Computed values

* AlC2Ta3 MAX phase, +2.4% biaxial strain in the (10-10) plane, other dimensions held: PBE DOS within ~0.4 eV of EF 0.233 states/eV per atom, total energy per atom referenced to zero strain 24.02 meV atom⁻¹, average in-plane stress (tensile positive) 11.40 GPa
* Hf2IrO8V [Imm2, No. 44], at 10 GPa: PBE DOS within ~0.4 eV of EF 0.201 states/eV per atom
* SrV2 [P4332, No. 212]: PBE (remark: not the ground state) DOS within ~0.4 eV of EF 1.544 states/eV per atom, spin polarisation near the Fermi level 17.57 %, largest local magnetic moment (spin contribution) 0.403 Bohr magnetons
* N2NbTa [C2, No. 5], +1% biaxial strain in the (010) plane: r2SCAN+rVV10 DOS within ~0.4 eV of EF 0.119 states/eV per atom
* Sb (elemental antimony) [Pm-3m, No. 221], started as Pm-3m: vdW-DF DOS within ~0.4 eV of EF 0.559 states/eV per atom, relative energy vs. the R-3m polymorph 0.00 meV atom⁻¹
* Nb3O8Zr [I-42m, No. 121], -1.5% biaxial strain in the (110) plane: PBE (remark: doubtful) DOS within ~0.4 eV of EF 0.790 states/eV per atom
* SnTe2 (tin ditelluride) [Fd-3m, No. 227], +1.5% biaxial strain in the (001) plane: AM05 DOS within ~0.4 eV of EF 0.623 states/eV per atom
* Ge2SiSnZn8 [I4/mmm, No. 139]: r2SCAN DOS within ~0.4 eV of EF 0.192 states/eV per atom